Formula, Case, Theory, Remark, Result
"SiH2(NEt2)2 adsorbed on fluorinated wurtzite ZnO(10-10), with 11.9 F per nm²", 0.50 intact molecules per nm², r2SCAN+rVV10, "the surface is metastable, as it has a lower form; a bond of the surface opens", "E_def,surf 0.96 eV; deformation energy of the adsorbate 0.39 eV; adsorbate-slab interaction energy, excluding deformation energies -3.04 eV; nonlocal dispersion component of E_ads -0.57 eV"
"tBuNH2 adsorbed on bare CoSi2(111), ending in a Si-Co-Si trilayer", 0.91 intact molecules per nm², r2SCAN+rVV10, -, "E_def,surf 0.07 eV; deformation energy of the adsorbate 0.09 eV; adsorbate-slab interaction energy, excluding deformation energies -1.64 eV; nonlocal dispersion component of E_ads -0.40 eV"
"SiH4 adsorbed on bare Si0.5Ge0.5(100), with buckled dimers (p(2×2))", "coverage 0.82 per nm², intact", r2SCAN+rVV10, one random arrangement of the alloy, "E_def,surf 0.08 eV; deformation energy of the adsorbate 0.10 eV; adsorbate-slab interaction energy, excluding deformation energies -0.62 eV; nonlocal dispersion component of E_ads -0.19 eV; ΔZPE_ads 0.03 eV; highest adsorbate harmonic frequency 2285 cm-1"
"atomic H adsorbed on GaN(0001), with H on three in four of the top Ga atoms", adsorbate surface density 0.95 × 10¹⁸ m⁻², r2SCAN+rVV10, "the slab has an unscreened polarization field; at best metastable, as a reacted form is lower in r2SCAN+rVV10; a bond of the surface opens", "E_def,surf 2.55 eV; adsorbate-slab interaction energy, excluding deformation energies -3.59 eV; nonlocal dispersion component of E_ads 0.01 eV; ΔZPE_ads 0.32 eV; highest adsorbate harmonic frequency 3265 cm-1"
O/β-Mo2N(001) (bare surface), adsorbate surface density 0.69 × 10¹⁸ m⁻², r2SCAN+rVV10, "the surface is metastable, as it has a lower form", "E_def,surf 0.50 eV; adsorbate-slab interaction energy, excluding deformation energies -6.64 eV; nonlocal dispersion component of E_ads -0.10 eV; ΔZPE_ads 0.06 eV; highest adsorbate harmonic frequency 513 cm-1"
C2H5OH* on an otherwise adsorbate-free Ti(0001) facet, 0.84 intact molecules per nm², r2SCAN+rVV10, "the slab's magnetism is unchecked; the slab's magnetism is probably much exaggerated; at best metastable, as a reacted form is lower in r2SCAN+rVV10", "E_def,surf 0.17 eV; deformation energy of the adsorbate 0.07 eV; adsorbate-slab interaction energy, excluding deformation energies -1.16 eV; nonlocal dispersion component of E_ads -0.26 eV"
GaMe3 adsorbed on a free monolayer of h-BN, "coverage 0.74 per nm², intact", r2SCAN+rVV10, -, "E_def,surf 0.03 eV; deformation energy of the adsorbate 0.04 eV; adsorbate-slab interaction energy, excluding deformation energies -0.60 eV; nonlocal dispersion component of E_ads -0.31 eV"
Ga(NEt2)3 adsorbed on bare Cu(111), 0.67 intact molecules per nm², r2SCAN+rVV10, -, "E_def,surf 0.33 eV; deformation energy of the adsorbate 2.08 eV; adsorbate-slab interaction energy, excluding deformation energies -4.64 eV; nonlocal dispersion component of E_ads -1.27 eV"